Computed values

compound & space group & system & method & remark & result \\
\hline
LaPrAg$_2$O$_5$ & No. 8 & - & mBEEF & doubtful: it includes the strain energy of another functional's geometry & formation enthalpy -2.14 eV per atom \\
In5GaN6 & R3 & C substituting for N (site 4 of 4), 1 in 12 & DFT-r2SCAN & - & ΔE$_{sub}$ 3.19 eV \\
Al2SbBi & - & (110) film, about 9 Å thick, with As for the outermost Bi & HISS & - & theoretical E$_g$ 1.40 eV \\
Sc2NO & C2/c & (001) surface, 6.7 Å film & WC & - & D(E) averaged from about 0.2 eV below to about 0.2 eV above E$_F$ 0.268 states/eV per atom \\
ordered SnS$_{0.5}$Se$_{1.5}$ & No. 156 & In substituting for Sn (site 1 of 4), substituted fraction x = 1/12 & HSE06+D3(BJ) & doubtful & theoretical maximum bandgap in the neighbourhood of the Fermi energy 1.174 eV \\
BaMg$_2$MnSe$_4$ & No. 11 & - & DFT-PBEsol & - & a 4.086 Å; cell length b 13.63 Å; lattice parameter c 7.146 Å \\
In$_3$Ga$_3$AlSb$_7$ & No. 8 & - & DFT-HSE06 & - & theoretical maximum bandgap in the neighbourhood of the Fermi energy 0.266 eV; theoretical occupied-unoccupied gap 0.266 eV \\
ZnBF$_5$ & No. 15 & Au substituting for Zn, substituted fraction x = 1/4 & DFT-r2SCAN & - & theoretical maximum bandgap in the neighbourhood of the Fermi energy 3.254 eV; theoretical occupied-unoccupied gap 1.327 eV \\